Mg5Sc3 [#65], neutral vacant scandium site (14-fold site), 32-site supercell, μ_Mg at the Mg-rich limit by DFT-HSE06 (remark: doubtful: it includes the strain energy of another functional's geometry) → formation energy 1.13 eV